Calculated properties

Formula	Space group	Theory	Remark	ΔEf [eV atom⁻¹]
monoclinic Ni2Pd2Pt2Fe4CoMn	#6	HSE06	doubtful: it includes the strain energy of another functional's geometry	-0.2
cubic Al2Ta3C	#213	MS1	-	-0.4